WC predicts that Ca2Y4SO7 [R3m] (remark: doubtful) has an orientationally averaged effective hole mass (harmonic average) of 1.442 m_e. r2SCAN meta-GGA predicts that TiRuO3 [R-3] has an orientationally averaged effective hole mass (harmonic average) of 2.803 m_e. mTASK gives Rb2AuI [R3m] (remark: doubtful) an orientationally averaged effective hole mass (harmonic average) of 8.630 m_e. DFT-LDA predicts that GaAlTe2 [Pnma] has an orientationally averaged effective hole mass (harmonic average) of 1.005 m_e. DFT-LDA gives CsLiCdTeSe [C222_1] an orientationally averaged effective hole mass (harmonic average) of 0.386 m_e and an ω_max(Γ) of the simulation cell of 341.2 cm^-1. r2SCAN meta-GGA predicts that RbKNb2O6 [R3m] (remark: doubtful) has an orientationally averaged effective hole mass (harmonic average) of 1.711 m_e. mTASK gives Ag3SbTe3 [R3c] an orientationally averaged effective hole mass (harmonic average) of 0.512 m_e. r2SCAN meta-GGA predicts that BaFeSeO6 [P312] (remark: doubtful) has an orientationally averaged effective hole mass (harmonic average) of 3.081 m_e and a largest single-site spin moment (m_max) of 1.709 Bohr magnetons. DFT (PBEsol) predicts that Ba3PbTa2O9 [P-3m1] has an orientationally averaged effective hole mass (harmonic average) of 0.566 m_e, a modulus of rigidity (Hill average) of 47.22 GPa, a Young's modulus (Voigt–Reuss–Hill average) of 122.9 GPa, a second-order elastic constant C11 of 194.5 GPa and a second-order elastic constant C12 of 72.51 GPa. r2SCAN meta-GGA predicts that Pb4Cd2SeTe5 [P3m1] has an orientationally averaged effective hole mass (harmonic average) of 0.420 m_e. MGGAC gives SnSi6C7 [I-4m2] (remark: doubtful) an orientationally averaged effective hole mass (harmonic average) of 0.854 m_e. r2SCAN meta-GGA predicts that NaLi2AgSr2S4 [Cm] has an orientationally averaged effective hole mass (harmonic average) of 0.761 m_e, an ω_max(Γ) of the simulation cell of 333.7 cm^-1 and a ΔH_mix relative to NaLi3Sr2S4 (Cm) and NaAg3Sr2S4 (Cm) of 4.009 meV/atom. r2SCAN meta-GGA predicts that AgMgVSO3 [P1] (remark: doubtful) has an orientationally averaged effective hole mass (harmonic average) of 2.069 m_e. AK13 predicts that SrScInO4 [Cmc2_1] (remark: doubtful) has an orientationally averaged effective hole mass (harmonic average) of 2.647 m_e. r2SCAN meta-GGA gives RbAgTe [P-6m2] an orientationally averaged effective hole mass (harmonic average) of 0.261 m_e. DFT-LDA predicts that Rb2TiF4Cl2 [C2/m] (remark: doubtful) has an orientationally averaged effective hole mass (harmonic average) of 2.362 m_e.